DFT results

We ran MS2 on triclinic Na2CuAsO4 (space group No. 1) and found that its calculated Eg^dir is 0.715 eV. When monoclinic Mg3Al2SiO8 (space group No. 8) (biaxially strained by +1% in the (010) plane) is calculated with r2SCAN, the lattice parameter a is 16.79 Å, the unit cell dimension b is 2.992 Å, the unit-cell parameter c is 5.601 Å, the calculated density is 3.354 g/cm3, the average nearest-neighbor distance ⟨dNN⟩ is 1.845 Å and the minimum first-shell coordination distance d_min of Mg is 1.888 Å.